Computed values

Task: estimate the rVV10 result for C$_{10}$H$_6$As$_4$Se$_4$ (Fmmm, No. 69).
Answer: formation energy 0.31 eV per atom

Task: estimate the PET-OMAD-S (machine-learned potential) result for In$_2$Mo$_2$C (P6$_3$/mmc, No. 194).
Answer: formation energy -0.08 eV per atom

Task: estimate the DFT-r2SCAN result for Rh$_3$Li$_2$NaSe$_6$ (R-3, No. 148).
Answer: formation energy -0.85 eV per atom

Q: What does LAK give for Zn$_3$PbTe$_4$ (R3m, No. 160) (remark: doubtful: it includes the strain energy of another functional's geometry)?
A: The formation energy is -0.50 eV per atom.

Q: What does DFT-r2SCAN give for WLiNa$_2$O$_3$H$_3$ (R3, No. 146)?
A: The formation energy is -1.35 eV per atom.

Task: estimate the DFT-PBEsol result for GeSi$_5$ (P2/c, No. 13).
Answer: formation energy 0.01 eV per atom

Q: What does optPBE-vdW give for PdCo$_2$Fe$_9$ (P4/mmm, No. 123) (remark: doubtful: it includes the strain energy of another functional's geometry)?
A: The formation energy is 0.03 eV per atom.

Task: estimate the DFT (LDA) result for TaPd7 (I4/mmm) (remark: doubtful: it includes the strain energy of another functional's geometry).
Answer: formation energy -0.32 eV per atom

Task: estimate the DFT-r2SCAN result for La2Ga2ZnCd (P-3m1).
Answer: formation energy -0.57 eV per atom

Task: estimate the PET-OMat-S (machine-learned potential) result for PdRuSi$_4$ (R-3m, No. 166).
Answer: formation energy -0.28 eV per atom

Q: What does SevenNet-0+D3(BJ) (machine-learned potential) give for C$_5$H$_7$Br$_2$N$_5$ (Pnma, No. 62)?
A: The formation energy is -0.29 eV per atom.

Task: estimate the DFT-HSE06 result for cadmium nitride (P-3m1, No. 164) (remark: doubtful: it includes the strain energy of another functional's geometry).
Answer: formation energy 0.73 eV per atom
Measurements on Cd3N2 (Ia-3) find a formation enthalpy of 158 kJ/mol (298 K).

Task: estimate the DFT-r2SCAN result for Al$_5$IrFe$_4$ (P4/mmm, No. 123) (remark: doubtful: it includes the strain energy of another functional's geometry).
Answer: formation energy -0.30 eV per atom

Q: What does PET-OMat-S (machine-learned potential) give for MoAu7 (P-6m2)?
A: The formation energy is 0.20 eV per atom.

Q: What does SOGGA11 give for Ga$_3$Co$_4$Ni (P4/mmm, No. 123)?
A: The formation energy is -0.14 eV per atom.

Task: estimate the MACE-MPA-0 (machine-learned potential) result for Ge$_6$SnS$_3$Se$_4$ (Cm, No. 8).
Answer: formation energy -0.24 eV per atom